Simulation summary

compound & space group & method & average distance between Au and its 4 nearest neighbours [angstrom] \\
\hline
Ru$_2$Ag$_3$AuO$_{10}$ & Pmm2 & r2SCAN+D3(BJ) & 2.041 \\